First-principles data

orthorhombic Sn2HfGeO8 (#65) | MACE-MPA-0 (machine-learned potential) | modulus of rigidity (Hill average) 94.18 GPa | isotropic Young's modulus in the Voigt–Reuss–Hill (VRH) scheme 240.6 GPa | ν_H 0.278 | v_L (polycrystal) 6.524 km/s | aggregate shear-wave velocity V_S 3.620 km/s | Debye temperature from elastic wave velocities 526.2 K
tetragonal SnHg3S4 (tin mercury sulfide) (#121), (100) surface plane, 9.0 Å film | r²SCAN | surface energy γ 0.3 J m⁻²
monoclinic Sc2Ag2SnS6 (scandium silver tin sulfide) (#12), (010) surface plane, 5.6 Å film | GGA-PBEsol | E_vac − E_CBM 4.1 eV
zircon-type scandium vanadate, gold-on-scandium substitution, 1 in 6 | GGA-PBEsol | theoretical E_gap (HOMO-LUMO) 1.079 eV
melilite-type MnSr2Ge2OS6, chlorine-on-oxygen substitution, 1 in 4 | GGA-PBEsol (remark: not the ground state) | substitution energy E_sub 3.1 eV
monoclinic Nb2Te (niobium telluride) (#12), (001) surface plane, 9.5 Å film | HSE | near-Fermi-level density of states (DOS, window half-width ≈ 0.2 eV) 0.248 states/eV per atom
monoclinic Lu5Ir2 intermetallic (#15), (001) surface plane, 10.4 Å film | BLYP | near-Fermi-level density of states (DOS, window half-width ≈ 0.2 eV) 0.885 states/eV per atom
trigonal Ga4In2N5As (#143), neutral indium vacancy (4-fold site), 36-atom cell | r2SCAN+rVV10 | total spin moment per cell 3 μ_B | highest spin magnetic moment among all atomic sites 0.596 μ_B